According to DFT-r2SCAN, CuAgAl [#12] has a hyperbolic spectral bandwidth Δ(ħω) of 0.00 eV and an avg. Im ε<sub>inter</sub> for λ from 800 to 2500 nm of 18.
At the DFT-r2SCAN level, Y<sub>2</sub>IrAg [#123] shows a hyperbolic spectral bandwidth Δ(ħω) of 0.00 eV and an avg. Im ε<sub>inter</sub> for λ from 800 to 2500 nm of 19.
According to DFT-r2SCAN, Y<sub>3</sub>Zn<sub>4</sub>Ga<sub>4</sub> [#71] has a hyperbolic spectral bandwidth Δ(ħω) of 0.00 eV and an avg. Im ε<sub>inter</sub> for λ from 800 to 2500 nm of 33.
According to DFT-r2SCAN, Ni4AuZn3 [Pmma] has a hyperbolic spectral bandwidth Δ(ħω) of 0.00 eV and an avg. Im ε<sub>inter</sub> for λ from 800 to 2500 nm of 39.
At the DFT-r2SCAN level, YGeSi [Cmcm] shows a hyperbolic spectral bandwidth Δ(ħω) of 0.00 eV and an avg. Im ε<sub>inter</sub> for λ from 800 to 2500 nm of 26.
According to DFT-r2SCAN, MgAl [Pmma] has a hyperbolic spectral bandwidth Δ(ħω) of 0.00 eV and an avg. Im ε<sub>inter</sub> for λ from 800 to 2500 nm of 55.
According to DFT-r2SCAN, SrRhCu [Imma] has a hyperbolic spectral bandwidth Δ(ħω) of 0.00 eV and an avg. Im ε<sub>inter</sub> for λ from 800 to 2500 nm of 33.
At the DFT-r2SCAN level, PrAuAl [#62] shows a hyperbolic spectral bandwidth Δ(ħω) of 0.00 eV and an avg. Im ε<sub>inter</sub> for λ from 800 to 2500 nm of 35.